Simulation summary

[r2SCAN] indium selenide (InSe) [I4/mmm]: partial DOS of In 5s states at EF per eV and In atom = 0.029, partial DOS of In 5p states at EF per eV and In atom = 0.008, partial DOS of Se 4p states at EF per eV and Se atom = 0.040
[r2SCAN] Y2Sc intermetallic [Cm]: average Bader volume per Y atom = 30.4 Å³, average Bader volume per Sc atom = 29.1 Å³
[r2SCAN] MgZrZn2 intermetallic [P4/mmm]: average Bader volume per Mg atom = 6.4 Å³, average Bader volume per Zr atom = 17.1 Å³, average Bader volume per Zn atom = 23.9 Å³
[r2SCAN] FePd8Cu2 intermetallic [C2/m]: modulus of rigidity = 56.9 GPa, elastic modulus (E) = 154 GPa, Poisson's coefficient ν = 0.36, mass density = 11 g cm⁻³, incompressibility K = 180 GPa, universal elastic anisotropy index = 1.6